Simulation summary

r2SCAN+rVV10 run on Re_W with an adjacent Se vacancy in freestanding single-layer 2H-WSe₂ (remark: a lower bound, as the guest's own compounds aren't counted; not checked against measurements) finished: formation energy of the neutral defect (W-rich, Re from hcp Re) = 2.89 eV, formation energy of the neutral defect (Se-rich, Re from hcp Re) = 2.08 eV
ωB97M-V//r2SCAN+rVV10 run on S/m-ZrO₂(1̄11) (bare surface), coverage 0.75 per nm² (remark: not checked against measurements) finished: binding energy to the surface (negative if bound) = -2.67 eV